formula & space group & case & method & remark & activation energy for bromine migration by the vacancy mechanism along the most favourable path [eV] \\
\hline
Cs$_4$SiBr$_3$ & I$\bar{4}$3m & ion: Br, by: vacancy, directions: 1 & r²SCAN (on a learned potential's structures, which DFT didn't relax again where its forces were small, with any size correction from that potential's own relaxations) & here with no correction for the supercell's size & 0.31 \\